Simulation summary

- AlScO3 (R3c, No. 161): HSE calculated band gap 6.61 eV
- MgZnO2 (P-3m1): r²SCAN+D4 calculated band gap 2.67 eV; vs expt.: Mg0.5Zn0.5O (alloy): band gap 4.5 eV (film, metastable solid solution)
- cubic ZrO2 (Fm-3m): r²SCAN calculated band gap 3.87 eV; vs expt.: band gap 5.8 eV (cubic fluorite, indirect)
- ordered SrHf0.5Zr0.5SO2 (I4/m, No. 87): HSE06@PBE calculated band gap 4.07 eV